Simulation summary

rock-salt CaO, uniaxially strained by -1.6% along [110] | HSE | computed minimum direct band gap 5.684 eV; vs observed: unstrained CaO (NaCl structure, Fm-3m): smallest direct gap 6.88 eV (2 K, at X)
BaCdF$_2$H$_2$O$_2$ in Pm | GGA-PBEsol | frequency of the lowest Γ-point optical mode (negative values denote imaginary frequencies) 33.73 1/cm | relative permittivity ε$_r$ (electronic contribution, averaged over directions) 2.853 | polarization-averaged long-wavelength refractive index 1.689
KAuCl2 in P63/mmc | AM05 | frequency of the lowest Γ-point optical mode (negative values denote imaginary frequencies) 10.97 1/cm
La$_3$Rh$_4$Y in Cm | GGA-PBEsol | V/N 22.0 Å^3/atom